DFT results

At the DFT-r2SCAN level, an O atom (of a hydroxyl; neighbours Ga at 1.94 Å (which has 5 O), In at 2.36 Å (6 O); H at 0.968 Å; 0.97 Å from the defect) at interstitial H (charge -1; as a hydroxyl; nearest metals Ga at 2.4 Å, Ga at 2.7 Å, In at 2.8 Å, In at 3.0 Å and Ga at 3.1 Å) in a-In–Ga–Zn–O with cation ratio In:Ga:Zn = 1:4:1 (remark: not checked against measurements; a learned potential made the glass; metals trap two of the electrons, and in HSE06 such forms are almost never as stable as charge +1; without the cell's charged background, about 0.2 eV higher per unit of positive charge; with the core hole its sign may differ) shows an O 1s binding energy shift in the initial-state approximation, relative to the O mean in the pristine film of 0.61 eV and an initial-state O 1s core-level shift (CLS) from the same atom's binding energy in the pristine structure of 1.14 eV.

At the DFT-r2SCAN level, an O atom (bonded to 4 Zn; 2.94 Å from the defect) at an O vacancy (charge +2; the missing O was bonded to 4 Zn; nearest metals Zn at 1.9 Å, Zn at 2.2 Å, Zn at 2.5 Å, Zn at 2.5 Å and Zn at 3.3 Å) in amorphous In-Zn oxide (In:Zn = 1:5) (remark: not checked against measurements; a learned potential made the glass; without the cell's charged background, about 0.2 eV higher per unit of positive charge; with the core hole its sign may differ) shows an O 1s binding energy shift in the initial-state approximation, relative to the O mean in the pristine film of 0.77 eV and an initial-state O 1s core-level shift (CLS) from the same atom's binding energy in the pristine structure of 0.22 eV.

According to DFT-r2SCAN, an O atom (bonded to 1 In, 1 Ga and 1 Zn; 3.28 Å from the defect) at an O vacancy holding one H (charge -1; as H on metal; the missing O was bonded to 2 In, 1 Ga and 1 Zn; nearest metals In at 1.8 Å, Zn at 1.9 Å, Ga at 2.3 Å, In at 2.6 Å and Zn at 3.0 Å) in InGaZnO₄ in the amorphous state (remark: not checked against measurements; a learned potential made the glass; it may ionize in a larger cell; metals trap two of the electrons, and in HSE06 such forms are almost never as stable as charge +1; without the cell's charged background, about 0.2 eV higher per unit of positive charge; with the core hole its sign may differ) has an O 1s binding energy shift in the initial-state approximation, relative to the O mean in the pristine film of -0.58 eV and an initial-state O 1s core-level shift (CLS) from the same atom's binding energy in the pristine structure of -0.33 eV.

At the DFT-r2SCAN level, an O atom (bonded to 1 Ga and 2 Zn; 3.29 Å from the defect) at an O vacancy (charge 0; the missing O was bonded to 1 Ga and 2 Zn; nearest metals Zn at 1.6 Å, Ga at 1.6 Å, Zn at 2.1 Å, Zn at 3.3 Å and Ga at 3.3 Å) in a-In–Ga–Zn–O with cation ratio In:Ga:Zn = 1:1:2 (remark: not checked against measurements; a learned potential made the glass; includes a lasting rearrangement of the glass; with the core hole its sign may differ) shows an O 1s binding energy shift in the initial-state approximation, relative to the O mean in the pristine film of 0.01 eV and an initial-state O 1s core-level shift (CLS) from the same atom's binding energy in the pristine structure of 0.23 eV.

According to DFT-r2SCAN, an O atom (bonded to 2 In and 2 Ga; 3.51 Å from the defect) at interstitial H (charge -1; as a hydroxyl; nearest metals Ga at 2.5 Å, Ga at 2.6 Å, In at 2.9 Å, In at 3.1 Å and Ga at 3.3 Å) in amorphous InGaO_x (In/Ga = 1/2) (remark: not checked against measurements; a learned potential made the glass; it may ionize in a larger cell; metals trap two of the electrons, and in HSE06 such forms are almost never as stable as charge +1; without the cell's charged background, about 0.2 eV higher per unit of positive charge; with the core hole its sign may differ) has an O 1s binding energy shift in the initial-state approximation, relative to the O mean in the pristine film of -0.03 eV and an initial-state O 1s core-level shift (CLS) from the same atom's binding energy in the pristine structure of 0.08 eV.

At the DFT-r2SCAN level, an O atom (bonded to 1 Ga and 2 Zn; 3.40 Å from the defect) at interstitial H (charge -1; as a hydroxyl; nearest metals Zn at 2.6 Å, In at 2.7 Å, In at 3.0 Å, In at 3.1 Å and In at 3.1 Å) in amorphous In-Ga-Zn oxide (In:Ga:Zn = 2:1:1) (remark: not checked against measurements; a learned potential made the glass; metals trap two of the electrons, and in HSE06 such forms are almost never as stable as charge +1; includes a lasting rearrangement of the glass; without the cell's charged background, about 0.2 eV higher per unit of positive charge; with the core hole its sign may differ) shows an O 1s binding energy shift in the initial-state approximation, relative to the O mean in the pristine film of 0.23 eV and an initial-state O 1s core-level shift (CLS) from the same atom's binding energy in the pristine structure of 0.06 eV.

According to DFT-r2SCAN, an O atom (bonded to 1 In and 2 Ga; 2.72 Å from the defect) at interstitial H (charge +1; as a hydroxyl; nearest metals Ga at 2.4 Å, Ga at 2.4 Å, Ga at 2.4 Å, In at 2.8 Å and In at 2.9 Å) in amorphous InGaO_x (In/Ga = 2/1) (remark: not checked against measurements; a learned potential made the glass; without the cell's charged background, about 0.2 eV higher per unit of positive charge; with the core hole its sign may differ) has an O 1s binding energy shift in the initial-state approximation, relative to the O mean in the pristine film of -0.28 eV and an initial-state O 1s core-level shift (CLS) from the same atom's binding energy in the pristine structure of -0.03 eV.

According to DFT-r2SCAN, an O atom (bonded to 1 In, 1 Ga and 2 Zn; 3.21 Å from the defect) at an O vacancy (charge 0; the missing O was bonded to 2 Ga and 1 Zn; nearest metals Ga at 1.0 Å, Ga at 2.0 Å, Zn at 2.4 Å, Zn at 3.1 Å and Zn at 3.6 Å) in a-In–Ga–Zn–O with cation ratio In:Ga:Zn = 1:3:6 (remark: not checked against measurements; a learned potential made the glass; with the core hole its sign may differ) has an O 1s binding energy shift in the initial-state approximation, relative to the O mean in the pristine film of -0.17 eV and an initial-state O 1s core-level shift (CLS) from the same atom's binding energy in the pristine structure of -0.07 eV.

At the DFT-r2SCAN level, an O atom (bonded to 3 Ga; 2.55 Å from the defect) at an O vacancy holding one H (charge +1; as H on metal; the missing O was bonded to 3 Ga; nearest metals Ga at 2.0 Å, Ga at 2.1 Å, Ga at 2.2 Å, In at 3.5 Å and In at 3.7 Å) in amorphous InGaO_x (In/Ga = 1/5) (remark: not checked against measurements; a learned potential made the glass; without the cell's charged background, about 0.2 eV higher per unit of positive charge; with the core hole its sign may differ) shows an O 1s binding energy shift in the initial-state approximation, relative to the O mean in the pristine film of 0.38 eV and an initial-state O 1s core-level shift (CLS) from the same atom's binding energy in the pristine structure of 0.29 eV.

According to DFT-r2SCAN, an O atom (bonded to 4 In; 3.73 Å from the defect) at an O vacancy (charge +2; the missing O was bonded to 2 In, 1 Ga and 1 Zn; nearest metals In at 2.3 Å, In at 2.6 Å, Zn at 2.7 Å, Ga at 2.7 Å and In at 3.4 Å) in a-In–Ga–Zn–O with cation ratio In:Ga:Zn = 2:3:1 (remark: not checked against measurements; a learned potential made the glass; without the cell's charged background, about 0.2 eV higher per unit of positive charge; with the core hole its sign may differ) has an O 1s binding energy shift in the initial-state approximation, relative to the O mean in the pristine film of -0.10 eV and an initial-state O 1s core-level shift (CLS) from the same atom's binding energy in the pristine structure of -0.16 eV.

According to DFT-r2SCAN, an O atom (bonded to 2 Ga and 1 Zn; 2.88 Å from the defect) at interstitial H (charge -1; as H on metal; nearest metals Zn at 1.7 Å, Zn at 1.7 Å, Ga at 2.5 Å, Ga at 3.1 Å and Ga at 3.3 Å) in amorphous GaZnO_x (Ga/Zn = 2/1) (remark: not checked against measurements; a learned potential made the glass; usually not the lowest form at this charge; includes a lasting rearrangement of the glass; without the cell's charged background, about 0.2 eV higher per unit of positive charge; with the core hole its sign may differ) has an O 1s binding energy shift in the initial-state approximation, relative to the O mean in the pristine film of 0.46 eV and an initial-state O 1s core-level shift (CLS) from the same atom's binding energy in the pristine structure of 0.19 eV.

At the DFT-r2SCAN level, an O atom (bonded to 1 Ga and 3 Zn; 3.09 Å from the defect) at interstitial H (charge -1; as a hydroxyl; nearest metals Ga at 2.5 Å, Zn at 2.6 Å, Zn at 2.7 Å, Zn at 2.8 Å and Ga at 2.8 Å) in amorphous GaZnO_x (Ga/Zn = 1/2) (remark: not checked against measurements; a learned potential made the glass; metals trap two of the electrons, and in HSE06 such forms are almost never as stable as charge +1; without the cell's charged background, about 0.2 eV higher per unit of positive charge; with the core hole its sign may differ) shows an O 1s binding energy shift in the initial-state approximation, relative to the O mean in the pristine film of 0.77 eV and an initial-state O 1s core-level shift (CLS) from the same atom's binding energy in the pristine structure of 0.08 eV.

According to DFT-r2SCAN, an O atom (bonded to 3 Ga; 2.87 Å from the defect) at two interstitial H from a split H2 (charge 0; as one H on metal and a hydroxyl; the metals nearest to either H are Ga at 1.6 Å, Ga at 2.4 Å, Ga at 2.5 Å, Zn at 2.8 Å and Ga at 3.0 Å) in amorphous GaZnO_x (Ga/Zn = 5/1) (remark: not checked against measurements; a learned potential made the glass; with the core hole its sign may differ) has an O 1s binding energy shift in the initial-state approximation, relative to the O mean in the pristine film of 0.71 eV and an initial-state O 1s core-level shift (CLS) from the same atom's binding energy in the pristine structure of -0.01 eV.

At the DFT-r2SCAN level, an O atom (bonded to 1 Ga and 3 Zn; 2.71 Å from the defect) at an O vacancy holding one H (charge +1; as H on metal; the missing O was bonded to 4 Zn; nearest metals Zn at 1.9 Å, Zn at 2.0 Å, Zn at 2.0 Å, Zn at 2.4 Å and Zn at 3.1 Å) in amorphous GaZnO_x (Ga/Zn = 1/5) (remark: not checked against measurements; a learned potential made the glass; without the cell's charged background, about 0.2 eV higher per unit of positive charge; with the core hole its sign may differ) shows an O 1s binding energy shift in the initial-state approximation, relative to the O mean in the pristine film of -0.14 eV and an initial-state O 1s core-level shift (CLS) from the same atom's binding energy in the pristine structure of -0.10 eV.

According to DFT-r2SCAN, an O atom (bonded to 2 In and 1 Zn; 3.30 Å from the defect) at interstitial H (charge +1; as a hydroxyl; nearest metals In at 2.7 Å, In at 2.8 Å, Zn at 2.8 Å, In at 2.9 Å and In at 3.1 Å) in amorphous InZnO_x (In/Zn = 2/1) (remark: not checked against measurements; a learned potential made the glass; without the cell's charged background, about 0.2 eV higher per unit of positive charge; with the core hole its sign may differ) has an O 1s binding energy shift in the initial-state approximation, relative to the O mean in the pristine film of -0.26 eV and an initial-state O 1s core-level shift (CLS) from the same atom's binding energy in the pristine structure of 0.02 eV.

At the DFT-r2SCAN level, an O atom (bonded to 3 In and 1 Zn; 3.65 Å from the defect) at interstitial H (charge -1; as a hydroxyl; nearest metals In at 2.4 Å, In at 2.7 Å, In at 2.8 Å, In at 2.8 Å and Zn at 3.2 Å) in amorphous InZnO_x (In/Zn = 5/1) (remark: not checked against measurements; a learned potential made the glass; it may ionize in a larger cell; metals trap two of the electrons, and in HSE06 such forms are almost never as stable as charge +1; includes a lasting rearrangement of the glass; without the cell's charged background, about 0.2 eV higher per unit of positive charge; with the core hole its sign may differ) shows an O 1s binding energy shift in the initial-state approximation, relative to the O mean in the pristine film of -0.05 eV and an initial-state O 1s core-level shift (CLS) from the same atom's binding energy in the pristine structure of 0.09 eV.